ωB97X-D3(BJ) predicts that the gas-phase ligand exchange Ru(CH3)Cp(CO)2 + Al(CH3)3 → Ru(CH3)2(CO)2 + Al(CH3)2Cp has a singlet TS entropy with respect to the isolated reactants (step 1 of 2, 298 K, 1 bar) of -190.2 J/(mol K) and a ZPE(TS) − ΣZPE(separated reactants) for step 1 of 2 on the singlet path of 4.0 kJ mol⁻¹. ωB97X-D3(BJ) predicts that Co(CH₂CHCH₂)(CO)₃ + TiCl₄ → CoCl(CO)₃ + Ti(CH₂CHCH₂)Cl₃ (gas-phase ligand exchange) has a triplet-path TS entropy, step 2 of 2, at 298 K and 1 bar with respect to infinitely separated reactants of -149.7 J/(mol K) and a zero-point contribution to the transition-state enthalpy relative to the separated reactants, triplet path, step 2 of 2 of -7.1 kJ mol⁻¹.